At the DFT (r2SCAN) level, orthorhombic V2CSi (Pmn21) shows a density of states within about 0.2 eV of the Fermi energy of 0.476 states/eV per atom.

According to DFT (r2SCAN), monoclinic Zn3CdO2S2 (C2) has an effective mass of electrons of 0.16 m0.

At the hybrid DFT (HSE06) level, cubic LiHfIrGe (F-43m) shows a calculated minimum vertical band gap of 2.374 eV.

At the DFT (LDA) level, monoclinic SrMoF6 (C2/m) (biaxial ε_∥ = +0.75%, (100) plane) shows a density of states within about 0.2 eV of the Fermi energy of 0.909 states/eV per atom, a spin polarisation near the Fermi level of 100 % and a highest spin magnetic moment among all atomic sites of 1.524 μ_B.